added K atom in a-GeO2, charge state +1, ground-state site in each structural model, averaged over models; r²SCAN (remark: this method missed its lab check; a learned potential made the glass); distance from K to its nearest neighbor 2.88 angstrom
Σ31 (651)[-111] symmetric tilt grain boundary in bcc Fe; r²SCAN (remark: not checked against measurements; r2SCAN probably overstates its magnetism; may depend on the cell's size); work of separation (W_sep) 4.11 J/m²
β-Si3N4(0001) with 6.0 Si-H and 6.0 NH per nm², band of the antisymmetric Si-N stretch of NH bonded to two Si (mixed with the bend of SiH bonded to three N; bend of NH bonded to two Si; 9 modes per cell), in-plane cell area of 1.5 nm²; r2SCAN+rVV10; mean internuclear distance r of the bonds taking part in the stretch 1.715 angstrom; axial component of the bond's Cartesian interatomic force constant 20.3 eV/Å²; assigned motion's contribution to the vibrational band 47 %
Sb–Ir pair (neutral atoms, isolated), lowest-energy state found, with respect to the isolated atoms; scalar-relativistic ωB97M-V (remark: not checked against measurements); pair interaction energy at an interatomic distance of 0.9 Å 492.4 eV; pair interaction energy at an interatomic distance of 1 Å 312.0 eV
the Σ9 (111)/(-1-15)[1-10] asymmetric tilt grain boundary in fcc Ir; r²SCAN (remark: this method missed its lab check); grain boundary energy per unit area 1.493 J/m²; interface excess volume per area 0.27 angstrom
gas-phase reaction e + RuClBr2 → RuBr2 + Cl⁺ + 2e; PBE0-D3(BJ)//ωB97X-D3(BJ) (remark: not checked against measurements); minimum energy thermochemically required for the reaction at 0 K 15.52 eV
TiSi2 (Fddd, No. 70), (113) facet, outer planes as cut: Si/Si/Ti/Ti at depths of 0.0/0.6/0.8/1.4 Å, axes: 4.8 × 8.3 × 8.5 Å; r2SCAN+rVV10//rev-vdW-DF2 (remark: not checked against measurements); surface formation energy 2.4 J/m²
one ruthenium atom on free-standing graphene with a six-atom hole (one ring) whose 6 rim atoms are replaced by nitrogen, at the preferred binding site; r2SCAN+rVV10 (remark: the spin state depends on the k-mesh); Ru magnetic moment (Hirshfeld) 1.37 μ_B; total magnetization 1.98 μ_B
α-quartz SiO2(0001) with 9.7 geminal silanols per nm², C atom (in C3H10N, which has no bond to the surface; bonded to 3 H and C) of reacted HNEtMe (turned into C3H10N (with H from the slab, with no bond to the surface)), coverage 0.70 per nm²; r2SCAN+rVV10 (remark: other products may be lower); bond length d(C-H) 1.09 angstrom; r(C-C) 1.52 angstrom; Δz above the uppermost heavy atom of the adsorbate-free surface 2.4 angstrom
TaC (Fm-3m, No. 225), O bound to the C vacancy, O coordinated by 6 Ta; r²SCAN (remark: not checked against measurements); vacancy trapping energy of interstitial oxygen neglecting zero-point energy (positive when trapping is favorable) 5.00 eV; Eb of interstitial O to the vacancy (with ZPE, Eb > 0 for attraction) 5.06 eV
gas-phase dissociative electron attachment e⁻ + EtSH → CH2CH2SH⁻ (as loosely held pieces) + H, parent molecule: ethanethiol; ωB97M-V//ωB97X-D3(BJ) (remark: not checked against measurements); minimum energy thermochemically required for the reaction at 0 K 2.21 eV
first transition state in the aqueous cleavage of the Si-Si bond of Si(BH3⁻)(SiH3)(OH)-SiH3 (a cluster model of silicon with boron) by OH⁻, 3 further explicit waters, etchant at 1 mol/L, associative path; at this point: Si-O forms; B3LYP-D4/C-PCM (remark: continuum solvation is poor at so high a charge); Si–Si distance to the leaving group 2.450 angstrom; absolute value of the imaginary frequency 130 cm^-1; d(Si–O) of the forming bond 2.204 angstrom; angle of the bond being formed to the leaving-group bond 167 deg
C2H2 on Al/Rh-terminated RhAl(110); detailed balance with unit sticking on r2SCAN+rVV10//rev-vdW-DF2 (remark: the same calculation in rev-vdW-DF2 missed its lab check on binding energies); lg(k_des/s⁻¹) at T = 200 °C -10.8; lg(k_des/s⁻¹) at T = 300 °C -6.0; lg(k_des/s⁻¹) at T = 400 °C -2.6
single Mo atom on free-standing ML 1H-WSe2 with an in-plane Se divacancy, both vacancies in the top face at adjacent sites, as adsorbed, incident from above, supercell with 79 atoms in the sheet; HSE06+rVV10 on r2SCAN+rVV10 geometries; energy of the highest occupied state referenced to the atom-side vacuum level -5.07 eV; LUMO energy relative to the vacuum level on the atom's side -3.89 eV
bare monoclinic HfO2(001), ordered monolayer of the phosphonic acid C11H25O3P (R-PO(OH)2 → RPO3H* + H*, R = undecyl, H* on a surface anion), 2.53 molecules per nm², 2 per cell; rev-vdW-DF2 (remark: this kind of calculation missed its lab check; such changes were mostly too negative; protons moved, so the layer isn't quite the equation's product; includes a rearrangement of the surface); work function change upon coating (vacuum level shift, no band bending) -2.00 eV
gas-phase dissociation Cu(acac)(NCMe)⁻ → Cu(NCMe)⁻ (as loosely held pieces) + acac, NCMe: acetonitrile, acac: acetylacetonato; ωB97M-V//ωB97X-D3(BJ) (remark: not checked against measurements; the ion is at best metastable; a dipole-bound anion wouldn't show in this basis); 0 K dissociation energy 2.90 eV
AlN (P6_3mc, No. 186), ordered alloy with Zn substituting for 1 of 8 Al atoms, wurtzite, charge-neutral Al7ZnN8 supercell, space group P3m1, uniaxial tension along [0001], other stress components relaxed; r²SCAN; true tensile stress σ at ε = 1% 2.71 GPa; true tensile stress σ at ε = 2.5% 7.80 GPa; true tensile stress σ at ε = 5% 16.6 GPa; true tensile stress σ at ε = 7.5% 25.0 GPa; true tensile stress σ at ε = 10% 32.3 GPa; true tensile stress σ at ε = 12.5% 38.0 GPa
wurtzite-structure (B4) CoO(0001) with 5.7 bridging OH per nm², standing in for the native oxide of cobalt, MoCl5 adsorbed on a full inhibitor layer of butanethiol (bound by BuSH + OH* → C4H9S* + H2O; 5.7 per nm²), less one molecule per cell,, A = 1.40 nm² per cell; transition-state theory on r2SCAN+rVV10 (remark: not checked against measurements; it binds more strongly between the inhibitors; its electronic state is in doubt; rates may be too high at low temperature; the adsorbed precursor has a lower state, perhaps behind a barrier; the adsorbed precursor is ionized, so this holds only at about one per cell; with estimated vibrations); Arrhenius activation energy of molecular desorption at 400 °C 0.93 eV; log10(A_des / s⁻¹) for molecular desorption at 400 °C 16.4; log10 of the molecular desorption rate constant in s⁻¹ at 250 °C 7.4; log10 of the molecular desorption rate constant in s⁻¹ at 400 °C 9.4; log10 of the molecular desorption rate constant in s⁻¹ at 550 °C 10.6
F in place of O at the head-to-tail 90° domain wall on (101) in tetragonal PbTiO3, charge +1, defect at (0, 0.5, 0.5) of the non-polar parent's cell, one defect per 89 Å² of wall; PBEsol on r2SCAN+rVV10 geometries (remark: not checked against measurements; a lower bound); clean-wall barrier for an equal wall area 0.047 eV
Ge solute atom in the [001]-tilt Σ5 (310) symmetric grain boundary of bcc Mo, areal solute density 1/0.78 nm⁻²; r²SCAN (remark: only its sign was checked against measurements); Rice-Wang strengthening energy per solute atom (positive = strengthening, negative = embrittling), solute left at its as-cleaved site -1.54 eV; solute-induced change in work of separation, without solute migration to a more stable surface site -0.31 J/m²
reaction Ru(tmm)(CO)3(g) + 7 N2O(g) → Ru(s) + 3 CO2(g) + 4 CO(g) + 3 H2(g) + 7 N2(g), tmm: trimethylenemethane; rev-vdW-DF2 (remark: this method missed its lab check, putting depositions too far uphill); electronic energy of reaction -12.23 eV; Gibbs free energy of reaction at 200 °C and 1 bar partial pressure of each gas -19.34 eV; Gibbs free energy of reaction at 300 °C and 1 bar partial pressure of each gas -20.61 eV; Gibbs free energy of reaction at 400 °C and 1 bar partial pressure of each gas -21.88 eV
short-circuited IrO2(101)/GaN(0001)/IrO2(101) capacitor with a wurtzite film and O-terminated electrodes, monodomain film of 8 cation layers, rutile IrO2 electrodes strained to the film lattice; r2SCAN+rVV10 (remark: not checked against measurements; the electrode is strained by up to 5.6%; an interface reacted); zero-field OOP polarization of the mid-film geometry (layered-hexagonal ref.) 135.2 μC/cm²; electric displacement field (D) at the film midplane 137.1 μC/cm²; εzz at the film center (relative to bulk at the same in-plane lattice) -0.2 %
decomposition of chemisorbed or physisorbed AlF2 to surface-bound AlF and F on Al/Ni-terminated NiAl(110); harmonic transition-state theory on optB88-vdW//rev-vdW-DF2 (remark: the same calculation in rev-vdW-DF2 missed its lab check on barriers); log₁₀ of the forward rate constant kf (s⁻¹) at 200 °C 4.7; log₁₀ of the forward rate constant kf (s⁻¹) at 300 °C 6.2; log₁₀ of the forward rate constant kf (s⁻¹) at 400 °C 7.2; log₁₀(k_−1/s⁻¹), reverse step, per site with θ = 1 for each reacting adsorbate, T = 300 °C 12.4
LiF(100), reaction Li* + F* + H2(g) → Li vacancy + LiH(g) + HF(g) at a top Li atom (originally bonded to 5 F), 1.18 nm² cell; r2SCAN+rVV10 (remark: this method missed its lab check on which materials etch); overall reaction energy per atom removed 6.30 eV
a-Ga2O3, O atom (neighbours Ga at 1.87 Å (which has 4 O), Ga at 1.89 Å (4 O), Ga at 1.90 Å (5 O); 2.65 Å from the defect) at an O vacancy (charge 0; the missing O was bonded to 3 Ga; nearest metals Ga at 1.5 Å, Ga at 1.6 Å, Ga at 2.5 Å, Ga at 3.3 Å and Ga at 3.3 Å); r²SCAN (remark: such values missed their lab check; a learned potential made the glass); ¹⁷O quadrupolar coupling constant C_Q 6.12 MHz; quadrupolar asymmetry parameter ηQ 0.71
GaN, Si atom occupying a Ga lattice site next to a Ga vacancy (Si_Ga–V_Ga), charge -1, spin 1/2, about C1 symmetry, nucleus: Ga with 4 N at 1.92 to 1.95 Å, 1.93 Å from the atom with the most spin; PBEsol on HSE06 geometries; CQ(⁶⁹Ga) -12.0 MHz; net spin within the atom's Voronoi cell 0.001 electrons
a free-standing (111) film of 5 cation layers cut from polar orthorhombic (Pca21) Hf0.5Zr0.5O2, polar axis c, Hf and Zr in alternate planes, with 1 H2O taken up on each face per 45 Å² cell; PBEsol on r2SCAN+rVV10 geometries (remark: not checked against measurements; sensitive to the arrangement of H); vacuum level offset ΔE_vac (positive polar face minus negative polar face) -1.60 eV
gaseous Ta(NEt2)2, name: bis(diethylamido)tantalum; ωB97M-V//ωB97X-D3(BJ) (remark: a ground state's spin is unsure; spin-contaminated); cation relaxation energy (E_rearranged − E_neutral geometry) -0.26 eV
alpha-Al2O3 (R-3c), C on O's site, charge +4, C relaxed off the site, like an interstitial beside a vacancy, no free-carrier scattering, 1e20 defects/cm³, averaged over directions; HSE06 (partly with r2SCAN force constants) + T-matrix and Boltzmann transport (remark: the same calculation in r2SCAN missed its lab check on dopants that give free carriers; the defect's scattering is probably a little low); kL (T = 200 K) 38.5 W m⁻¹ K⁻¹; kL (T = 400 K) 18.7 W m⁻¹ K⁻¹; kL (T = 600 K) 13.3 W m⁻¹ K⁻¹
F at the fcc Rh Σ9 (221)[1-10] symmetric tilt GB, areal solute density 1/0.87 nm⁻²; r²SCAN (remark: not checked against measurements; the host has moments that may be an artifact); free-surface segregation energy, ΔE_seg^FS, relative to substitutional solute in bulk Rh, with the solute where cleavage leaves it (negative = segregation favored) -3.15 eV
amorphous 2:1:1 indium-gallium-zinc oxide, In atom (bonded to 5 O; 3.22 Å from the defect) at interstitial H (charge -1; as H on metal; nearest metals Zn at 1.6 Å, In at 1.8 Å, In at 3.2 Å, In at 3.4 Å and Ga at 3.5 Å); r²SCAN (remark: such values missed their lab check, which had only other elements; a learned potential made the glass; usually not the lowest form at this charge; includes a lasting rearrangement of the glass); ¹¹⁵In C_Q -216 MHz; quadrupolar asymmetry parameter ηQ 0.80
solid Os3(C5HF6N2)(CO)10H (C5HF6N2 has SMILES FC(F)(F)c1cc(C(F)(F)F)[n-]n1), molecular crystal, space group P21/c, Z = 4 in the primitive cell; rev-vdW-DF2 (remark: this method missed its lab check on differences between like compounds; this functional's sublimation energies depend on the pseudopotentials); static energy of sublimation ΔE_sub, phonons and molecular vibrations excluded 124.0 kJ mol⁻¹; enthalpy of sublimation at 298 K, estimated as the static sublimation energy minus 2RT 119.1 kJ mol⁻¹; E_coh (relative to isolated molecules at the in-crystal geometry) 128.5 kJ mol⁻¹; ΔE_intra (crystal conformation → relaxed gas-phase conformation) -4.4 kJ mol⁻¹